Simulation summary

We ran LDA on trigonal MgHg2Zn3Se6 (space group P31m, trigonal) and found that its density is 6.286 g/cm³, its average nearest-neighbor distance is 2.459 Å, its unit cell dimension a is 7.027 Å, its c is 6.767 Å and its mean distance d_avg of the 4 nearest atoms from the Hg site is 2.598 Å.